Calculated properties

Task: estimate the PBEsol result for a substitutional germanium impurity at the antimony site (GeSb) in TiMn₂Sb [Fm3̄m] (1 in 8).
Answer: density of states N(E) averaged over approximately EF ± 0.4 eV 0.820 states/eV per atom, spin polarization near the Fermi level -53.56 %, net μ_spin per cell 8.506 μ_B and largest single-site spin moment (m_max) 0.805 μ_B

Q: What does HISS give for a substitutional aluminum impurity at the indium site (AlIn) in Ba₂AuInO₄ [P4/mmm] (1 in 4)?
A: The calculated largest energy gap near the Fermi level is 3.494 eV and the calculated energy of the lowest unoccupied state relative to the highest occupied state is 3.494 eV.

Task: estimate the PBEsol result for a substitutional silver impurity at the tantalum site (AgTa) in cubic Laves phase TaCr₂ (1 in 8).
Answer: density of states N(E) averaged over approximately EF ± 0.4 eV 0.896 states/eV per atom

Q: What does PBEsol give for a neutral barium antisite on the magnesium site (BaMg) in Ba₂SrMgO [P4/mmm] (30-atom cell, from the pure elements)?
A: The defect formation energy is 1.2 eV.

Q: What does r2SCAN+rVV10 give for Pt₃Ir₂Co [Cmmm]?
A: The density of states N(E) averaged over approximately EF ± 0.4 eV is 1.156 states/eV per atom, the spin polarization near the Fermi level is -8.33 % and the largest single-site spin moment (m_max) is 2.237 μ_B.

Q: What does MS-B86bl give for a neutral rhenium antisite on the niobium site (ReNb) (site 2 of 2) in Nb₂MoReSe₈ [Pmm2] (24-atom cell, from the pure elements) (remark: doubtful: it includes the strain energy of another functional's geometry)?
A: The defect formation energy is 1.1 eV.

Q: What does BEEF-vdW give for the (110) surface of Ba2YMoO6 [Fm-3m] (11.8 Å film)?
A: The electron work function is 3.4 eV.

Task: estimate the PBEsol result for a substitutional cobalt impurity at the tin site (CoSn) in calcium tin oxide [R3̄] (1 in 8).
Answer: calculated energy of the lowest unoccupied state relative to the highest occupied state 0.000 eV